Computed values

Q: What does PBE+D3(BJ) give for Al4TeSeS2 (P3m1)?
A: The calculated minimum direct band gap is 1.236 eV.

Task: estimate the mBJ result for Mg2InGa3O8 (R-3m).
Answer: calculated minimum direct band gap 4.846 eV

In experiments on GaP0.5As0.5 (alloy, F-43m), the smallest direct gap is 2.04 eV (polycrystal, 1e+17 carriers per cm³, 300 K, electroreflectance).
Q: What does GW (G0W0@PBE) give for CuPt-ordered GaP0.5As0.5 (+1% isotropic strain within the (0001) plane)?
A: The calculated minimum direct band gap is 1.663 eV.

Task: estimate the HSE03 result for B2PN (P-4m2).
Answer: calculated minimum direct band gap 1.044 eV